Simulation summary

gas-phase EI fragmentation SiH3(NiPr2) + e⁻ → [SiH2(NiPr2)]⁺ + H + 2e⁻ | PBE0-D3(BJ)//ωB97X-D3(BJ) (remark: not checked against measurements) | Eth (thermochemical, 0 K) 9.64 eV
gas-phase ion-pair formation e⁻ + CH2=NH → CH2⁺ + NH⁻ + e⁻, parent molecule: methanimine | B2GP-PLYP-D3(BJ)//ωB97X-D3(BJ) (remark: not checked against measurements) | Eth (thermochemical, 0 K) 16.61 eV
the gas-phase dissociative electron attachment e⁻ + Rh(iPr-amd)(CO)2 → Rh(iPr-amd)(CO)⁻ + CO, iPr-amd: N,N'-diisopropylacetamidinato | ωB97M-V//ωB97X-D3(BJ) (remark: not checked against measurements) | Eth (thermochemical, 0 K) 0.91 eV
gas-phase dissociative electron attachment e⁻ + Ge(iPr)Cl3 → GeCl3⁻ + iPr | r2SCAN-D4//ωB97X-D3(BJ) (remark: not checked against measurements) | Eth (thermochemical, 0 K) -0.89 eV